DFT results

According to PBEsol (partly with r²SCAN force constants) + T-matrix and Boltzmann transport, a Sb dopant on a Zn site in rhombohedral zinc indium gallium oxide (ZnInGaO4) (space group R3m) (ordered cell, 1 × 10²⁰ defects per cm³, each with charge +2 and 1 unpaired spin, no phonon scattering by free carriers) (remark: the same calculation in r2SCAN missed its lab check on dopants that give free carriers; the defect's scattering is probably a little low; leaves out scattering by the defect's spin or reorientation; the real, disordered material conducts heat much less well) has a lattice thermal conductivity at 300 K (perpendicular to c) of 17.0 W/(m K) and a lattice thermal conductivity at 300 K (along c) of 12.2 W/(m K).
At the rev-vdW-DF2 level, the reaction Cu(P(CH3)3)(Cp)* + H* → Cu(P(CH3)3)* + CpH* on Cu(111) (remark: this method puts whole depositions too far uphill) shows a reaction energy (each species adsorbed separately) of 0.13 eV.
According to PBEsol, the band of the C-C stretch of CH3 bonded to C (one mode per cell) at the reacting site before the step Et* → CH2=CH2* + H* (earlier: Et is adsorbed alone) on bare Mo(110) (1.1 nm² cell) (remark: not checked against measurements) has an infrared intensity (per cell, field normal to the surface) of 0.0 km/mol.
According to r²SCAN+rVV10, ZrO2 in the antipolar Pbca structure, dual-substituted on the cation sublattice with 3.12% Ge and 3.12% Sn (fully relaxed Zr30GeSnO64 supercell, one special quasi-random structure) (remark: not checked against measurements) has a shortest edge of the pseudocubic cell of 5.027 Å, a middle edge of the pseudocubic cell of 5.074 Å and a longest edge of the pseudocubic cell of 5.243 Å.
According to r²SCAN, substitutional Fe on the Si site at the C core of the Lomer edge dislocation in cubic SiC (space group F-43m) (Burgers vector 1/2⟨110⟩, line along ⟨110⟩, glide plane (001), core structure: 5/7 ring, one defect per 12.3 Å of line) (remark: the crystal between the cell's cores is strongly sheared) has a distance from Fe to its nearest atom (in the bulk, charge -1) of 2.00 Å, a Löwdin charge of Fe (in the bulk, charge -1) of 1.36 e and a Hirshfeld moment of Fe (in the bulk, charge -1) of 3.64 μB.
At the PBEsol on HSE06 geometries level, La on Hf's site next to Ta on Hf's site in HfO2 (space group Pca21) (charge +1, spin 1/2, about C1 symmetry, nucleus: Ta with 7 O at 1.93 to 2.24 Å, part of the defect, 5.1 Å from the atom with the most spin) (remark: a lower, rearranged state exists; the electron may be partly the host's own) shows a net spin on the atom (in its Voronoi cell) of 0.000 electrons.
At the rev-vdW-DF2 level, the reaction H2* + Cl* → HCl* + H* on Al/Cu-terminated θ-CuAl2(101) (remark: this method missed its lab check) shows an activation barrier from the separately adsorbed reactants of 1.25 eV.
At the detailed balance with unit sticking on RPBE//rev-vdW-DF2 level, CH2CO on the Ni/Si-terminated NiSi(010) surface (b < a < c setting) (remark: the same calculation in rev-vdW-DF2 missed its lab check on binding energies) shows a log10 of the desorption rate constant in s⁻¹ (200 °C) of 1.7, a log10 of the desorption rate constant in s⁻¹ (300 °C) of 4.6 and a log10 of the desorption rate constant in s⁻¹ (400 °C) of 6.5.